[LAK] rhombohedral KTlO₂ (space group R-3m, #166), (11-20) slab, 3.4-Å-thick slab: electron affinity = 2.72 eV
[MACE-MPA-0 (machine-learned potential)] rhombohedral Bi₂PbSnO₆ (space group R3, #146) (remark: doubtful: the cell is unstable against strain in DFT): elastic constant C11 = 103.9 GPa, elastic constant C12 = 113.1 GPa, elastic constant C13 = 59.20 GPa, elastic constant C33 = 78.89 GPa, elastic constant C44 = 18.57 GPa
[r2SCAN meta-GGA] tetragonal NbSn₂ (space group I4/mcm, #140): lattice constant a = 6.955 Å, lattice constant c = 5.571 Å, density = 8.142 g/cm³, mean distance to the nearest neighbour = 2.903 Å, shortest distance between two atoms = 2.786 Å; vs observed: NbSn2 (Fddd): density 8.08 g/cm³
[HSE12] monoclinic BaSr₄Ca₈ (space group C2/m, #12), (110) slab, 5.2-Å-thick slab: density of states within about 0.2 eV of the Fermi level = 0.974 states/eV per atom
[MS0] monoclinic Pt₂Se₃Te (space group Pm, #6): density of states within about 0.4 eV of the Fermi level = 0.278 states/eV per atom
[r2SCAN meta-GGA] monoclinic Ni₃Sn₂Sb₂ (space group Cm, #8), (010) slab, 6.0-Å-thick slab: density of states within about 0.2 eV of the Fermi level = 0.568 states/eV per atom
[SOGGA] CoPtNi6 (space group P4/mmm), neutral Pt-on-Co antisite, 32-atom cell: density of states within about 0.4 eV of the Fermi level = 1.427 states/eV per atom, spin polarisation near the Fermi level = -55.88 %, net spin moment of the cell = 22.14 μB, largest spin moment on one atom = 1.818 μB
[r2SCAN meta-GGA] trigonal TlGeVCl₆ (space group P312, #149): formation energy = -1.27 eV/atom
[r2SCAN meta-GGA] rhombohedral SrCa₂Pt₉ (space group R-3m, #166), Zr_{Sr} defect, sublattice concentration 1/4: lattice constant a = 5.378 Å, lattice constant c = 26.61 Å, mean distance from the doped site to its 20 nearest neighbours = 3.354 Å, change in volume per atom = -0.563 %
[HSE12s] tetragonal ZrTaIr₂ (space group P4/mmm, #123), (110) slab, 4.2-Å-thick slab (remark: doubtful: it includes the strain energy of another functional's geometry): surface energy = 2.36 J/m2
[r2SCAN+rVV10] cubic strontium nickelate, Zn_{Ni} defect, sublattice concentration 1/8 (remark: doubtful): density of states within about 0.4 eV of the Fermi level = 0.696 states/eV per atom, spin polarisation near the Fermi level = -50.11 %, net spin moment of the cell = 1.998 μB, largest spin moment on one atom = 0.746 μB
[HSE06 hybrid DFT] monoclinic Cu₂CdGeSSe₃ (space group Cm, #8), (010) slab, 8.0-Å-thick slab: surface energy = 0.44 J/m2
[GAM] Bi (space group P63/mmc), (0001) surface, 10.4 Å film (remark: doubtful): density of states within about 0.2 eV of the Fermi level = 0.350 states/eV per atom
[r2SCAN meta-GGA] rhombohedral Zn₃CdSTe₃ (space group R3m, #160): mean electron effective mass = 0.13 m_e
[HSE06 hybrid DFT] hexagonal NaGeP (space group P6₃mc, #186), (11-20) slab, 3.6-Å-thick slab: calculated smallest direct gap = 1.605 eV
[HSE12s] cubic RuRhAlSi (space group F-43m, #216), (110) slab, 8.3-Å-thick slab: calculated band gap = 0.00 eV